| Crystal | Symmetry | Case | Method | Result |
|---|---|---|---|---|
| BN | F-43m | C on N's site, charge 0, spin 1/2, about C3v symmetry, nucleus: B with 1 C at 1.56 Å and 3 N at 1.56 to 1.59 Å, 1.56 Å from the atom with the most spin, mean of 3 alike | r2SCAN on HSE06 geometries | quadrupole coupling eQVzz/h of ¹¹B -1.46 MHz; net spin on the atom (in its Voronoi cell) 0.005 electrons |
| 4H-SiC | P6$_3$mc | ($\mathrm{B_{Si}}$–$\mathrm{B_{Si}}$) defect complex, 4H polytype, charge -1, spin 1/2, on the hexagonal site of Si and the hexagonal site of Si, about C1 symmetry, nucleus: B with 4 C at 1.67 to 1.79 Å, part of the defect, 1.67 Å from the atom with the most spin | HSE06 | quadrupole coupling eQVzz/h of ¹¹B -0.55 MHz; field-gradient asymmetry η 0.74; net spin on the atom (in its Voronoi cell) -0.004 electrons; net s spin on the atom (in its PAW sphere) -0.004 electrons; net p spin on the atom (in its PAW sphere) -0.009 electrons |